1. SnZnS₂, free-standing 2D crystal, keeping the SnZnSe₂ lattice: GLLB-SC direction-averaged hole mass mh (harmonic mean) 1.407 m₀